DFT results

DFT (PBEsol) predicts that a neutral Pd vacancy (site 1 of 2) in D022 NbPd3 (I4/mmm) (36-atom cell) has a density of states within about 0.4 eV of the Fermi level of 0.509 states/eV per atom.